At the r²SCAN level, tetragonal Pd$_{2}$TeO$_{6}$ [P4$_{2}$/mnm] shows an optical absorption per unit volume of a small spherical particle in water between 400 and 700 nm of 24 μm²/μm³ and an optical absorption per unit volume of a small spherical particle in water between 700 and 1350 nm of 10 μm²/μm³.
According to r²SCAN, cubic Ba$_{2}$SnSbO$_{6}$ [Fm$\bar{3}$m] has an optical absorption per unit volume of a small spherical particle in water between 400 and 700 nm of 4.5 μm²/μm³ and an optical absorption per unit volume of a small spherical particle in water between 700 and 1350 nm of 40 μm²/μm³.
According to r²SCAN, tetragonal LiY$_{4}$Ru$_{3}$ [P4/mmm] has an optical absorption per unit volume of a small spherical particle in water between 400 and 700 nm of 19 μm²/μm³ and an optical absorption per unit volume of a small spherical particle in water between 700 and 1350 nm of 6.5 μm²/μm³.
At the r²SCAN level, tetragonal LaNi$_{2}$As$_{2}$ [P4/nmm] shows an optical absorption per unit volume of a small spherical particle in water between 400 and 700 nm of 17 μm²/μm³ and an optical absorption per unit volume of a small spherical particle in water between 700 and 1350 nm of 7.7 μm²/μm³.
According to r²SCAN, Y2Cu2Zn [P4/mbm] has an optical absorption per unit volume of a small spherical particle in water between 400 and 700 nm of 23 μm²/μm³ and an optical absorption per unit volume of a small spherical particle in water between 700 and 1350 nm of 5.4 μm²/μm³.
According to r²SCAN, tetragonal YMg$_{2}$Sn$_{2}$ [P4/mmm] has an optical absorption per unit volume of a small spherical particle in water between 400 and 700 nm of 17 μm²/μm³ and an optical absorption per unit volume of a small spherical particle in water between 700 and 1350 nm of 5.6 μm²/μm³.
At the r²SCAN level, Mg2Ag3Zn2 [C2/m] shows an optical absorption per unit volume of a small spherical particle in water between 400 and 700 nm of 13 μm²/μm³ and an optical absorption per unit volume of a small spherical particle in water between 700 and 1350 nm of 3.2 μm²/μm³.
At the r²SCAN level, Sr2CaIr [Pnma] shows an optical absorption per unit volume of a small spherical particle in water between 400 and 700 nm of 25 μm²/μm³ and an optical absorption per unit volume of a small spherical particle in water between 700 and 1350 nm of 8.0 μm²/μm³.
At the r²SCAN level, Y2Rh5Ge2Bi [P4/mbm] shows an optical absorption per unit volume of a small spherical particle in water between 400 and 700 nm of 15 μm²/μm³ and an optical absorption per unit volume of a small spherical particle in water between 700 and 1350 nm of 5.7 μm²/μm³.
At the r²SCAN level, hexagonal CaRhIn [P$\bar{6}$2m] shows an optical absorption per unit volume of a small spherical particle in water between 400 and 700 nm of 20 μm²/μm³ and an optical absorption per unit volume of a small spherical particle in water between 700 and 1350 nm of 4.9 μm²/μm³.
At the r²SCAN level, monoclinic Sr$_{2}$Rh$_{2}$Al [C2/c] shows an optical absorption per unit volume of a small spherical particle in water between 400 and 700 nm of 19 μm²/μm³ and an optical absorption per unit volume of a small spherical particle in water between 700 and 1350 nm of 7.1 μm²/μm³.
According to r²SCAN, SrAgAuZn2 [Imm2] has an optical absorption per unit volume of a small spherical particle in water between 400 and 700 nm of 24 μm²/μm³ and an optical absorption per unit volume of a small spherical particle in water between 700 and 1350 nm of 3.3 μm²/μm³.